First-principles data

At the r2SCAN level, Ti4C3Sb [R-3m, no. 166] shows an E_form of -0.86 eV/atom. According to HSE06+D3, As4S3 [Pnma, no. 62] has a computed electronic band gap of 2.52 eV. According to r2SCAN, NaAlP [C2/m, no. 12] has a net spin moment of 0.00 μB/atom. According to r2SCAN, a (11-20)-oriented CaCu5-type ThNi5 surface has an electron work function of 3.97 eV. According to r²SCAN+rVV10, a (100)-oriented CaCdTe2 surface [I-42d, no. 122] has a surface energy σ of 0.33 J m-2. According to r2SCAN, a (01-2)-oriented Fe7Al12 surface [P-1, no. 2] has a surface energy σ of 1.74 J m-2. At the HSE06 level, Magnéli phase Ti4O7 shows a maximum on-site magnetic moment of 0.66 μB, a saturation magnetic polarisation J_s of 0.00 T and a magnetic energy difference ΔE = E_other − E_FM (lowest-energy other order) of -13 meV per magnetic atom. According to r2SCAN, the (031) surface of Pt3Si [Pnma] has a surface energy σ of 1.63 J m-2. At the r2SCAN level, RuIr3O8 [Immm, no. 71] shows a volumetric mass density of 10.55 g cm⁻³, an energy above the lowest-energy combination of other phases of -1 meV per atom, a cohesive energy of 5.22 eV/atom and an electronic density of states at the Fermi level N(E_F) of 0.42 per eV per atom. At the r²SCAN+rVV10 level, CdZnMnTe3 [Imm2, no. 44] shows a net spin moment of 0.00 μB/atom. At the the RPA on the volume (on r²SCAN's orbitals) level, SrAg3Sb2 [C2/m, no. 12] shows a RPA equilibrium volume of 24.09 Å³ per atom. At the r²SCAN, harmonic level, TiO(SO4) [Pnma, no. 62] shows a min ω_opt(Γ) (r2SCAN, < 0 if imaginary) of -87 1/cm, a highest zone-centre mode frequency from r²SCAN, neglecting LO–TO splitting of 1267 1/cm, a lowest cell-doubling phonon frequency (r2SCAN, negative if imaginary) of -88 1/cm, a softest unstable phonon frequency calculated with the r2SCAN functional (negative, or 0 if there is none) of -88 1/cm and an upper limit of the r2SCAN phonon spectrum of 1284 1/cm.